At the HSE06 on r2SCAN geometries level, a Zn atom (neighbours O at 1.92, 2.08, 2.11, 2.12 and 2.17 Å; nearest metal Ga at 2.90 Å; 2.27 Å from the defect) at interstitial H (charge +1; as a hydroxyl; nearest metals Zn at 2.3 Å, Zn at 2.4 Å, In at 2.5 Å, Ga at 2.7 Å and Ga at 3.4 Å) in amorphous InGaZnO4 of low density (5.53 g/cm³) (remark: such values missed their lab check; a learned potential made the glass) shows a C_Q (e²qQ/h) of ⁶⁷Zn of -14.8 MHz and a quadrupole asymmetry parameter η of 0.79.